Computed values

- amorphous HfO2 with 6.7 OH per nm², reaction Hf(NEtMe)4 → HfC12H32N4(H)* (in which the surface's O-H bond parts, with what it took from the surface in brackets; Hf(NEtMe)4 = tetrakis(ethylmethylamido)hafnium), 1.19 nm² cell: rev-vdW-DF2//r2SCAN+rVV10 (remark: not checked against measurements; one patch of a glass that a learned potential made) ΔE_r for forming the adsorbed products from the non-interacting reactants -2.44 eV
- TiN (100), bare, reaction MoCl5 → MoCl4* + Cl* at a full inhibitor layer of 1,2-ethanedithiol (bound by ethanedithiol → C2H5S2* + ½ H2; 3.4 per nm²), 1.78 nm² periodic slab model: rev-vdW-DF2//r2SCAN+rVV10 (remark: not checked against measurements; other bonds change too; the inhibitors move aside, over an unknown barrier; the reference layer relaxed to a lower form) ΔE_r for forming the adsorbed products from the non-interacting reactants -2.30 eV